DFT results

Within PBEsol+DMFT, orthorhombic Ru₃Ni₅ (Cmmm, #65) (constrained to the Fe₃Ni₅ lattice) is found to have a largest long-lived d-shell local moment in the paramagnetic state of 0.222 Bohr magnetons, a maximum equal-time d-shell moment of 1.547 Bohr magnetons and a ratio of the quasiparticle effective mass to the band mass of 1.443.

W3Pd2 (I4/mmm) was studied in TM, where its DOS near E_F (about ±0.2 eV) equals 0.741 states/eV per atom.